crystal  symmetry  case  functional  result
Zr4AlPb  P-6m2  -  DFT-PBEsol  formation energy per atom -0.31 eV per atom
silicon (Si)  -  neutral single vacancy, cell size N_atoms = 32  DFT-PBE  mean radial displacement of the defect's first coordination shell (positive outward) -0.107 Å; largest host-atom relaxation distance 0.107 Å